First-principles data

compound & space group & case & method & remark & surface energy [J/m2] & observed \\
\hline
Ba$_{3}$AlO$_{5}$ (101) & No. 140 & - & r2SCAN & - & 0.6 & - \\
Ra4Ta4O11 & P4/mmm & (102) surface & r2SCAN & - & 1.2 & - \\
Mn$_{3}$Ga$_{2}$Al$_{2}$ (001) & No. 139 & - & r2SCAN & - & 0.8 & - \\
LuFeB4 & Pbam & (121) surface & r2SCAN & - & 2.6 & - \\
Cd$_{2}$OTe (101) & No. 122 & - & r²SCAN+rVV10 & - & 0.6 & - \\
GaAsS₃ (110) surface & Cmc2₁ & - & r²SCAN+rVV10 & - & 0.3 & - \\
Ta6AlSb & Pm-3 & (111) surface & r2SCAN & - & 2.0 & - \\
Mg2Ni7 & C2/m & (100) surface & PBEsol & - & 2.1 & - \\
C18H10O3NSF5 & P21 & (10-1) surface & r²SCAN+rVV10 & - & 0.1 & - \\
BaSr$_{2}$MgSi$_{2}$O$_{8}$ (11$\bar{2}$0) & No. 164 & - & r2SCAN & - & 1.1 & - \\
hexagonal gallium nitride (11$\bar{2}$0) & - & - & r2SCAN & - & 2.0 & - \\
Ta$_{7}$Fe$_{6}$ (01$\bar{1}$5) & No. 166 & - & r2SCAN & - & 3.0 & - \\
alpha-Si3N4 & P31c & (10-11) surface & r2SCAN & may be polar & 3.0 & Si3N4 (phase not stated): mean surface energy = 1.8 J/m² (clean powder) \\
NaSr$_{3}$RuO$_{6}$ (12$\bar{3}$2) & No. 167 & - & r2SCAN & - & 1.2 & - \\
Sc$_{4}$TiN$_{5}$ (101) & No. 12 & - & r2SCAN & - & 1.4 & - \\
CaAg$_{2}$SnS$_{4}$ (001) & No. 111 & - & r2SCAN & may be polar & 0.9 & - \\
CePd2GaSi & P4/nmm & (100) surface & r2SCAN & - & 1.3 & - \\
Mg$_{3}$Rh$_{3}$Ge (10$\bar{1}$1) & No. 166 & - & r2SCAN & - & 1.4 & - \\
Hf$_{6}$CoGa$_{2}$ (11$\bar{2}$1) & No. 189 & - & r2SCAN & - & 2.0 & - \\
Na$_{2}$S$_{4}$O$_{6}$·2H$_{2}$O (201) & No. 5 & - & r²SCAN+rVV10 & - & 0.3 & - \\
MoZnAl$_{2}$ (100) & No. 139 & - & r2SCAN & - & 2.1 & - \\
BaLaZnRuO$_{6}$ (11$\bar{1}$) & No. 1 & - & r2SCAN & - & 1.1 & - \\
TaMn3 & P3m1 & (10-12) surface & r2SCAN & - & 2.5 & - \\
bismuth tungstate (Bi$_{2}$WO$_{6}$) & No. 12 & (40$\bar{1}$) slab & r2SCAN & - & 0.6 & - \\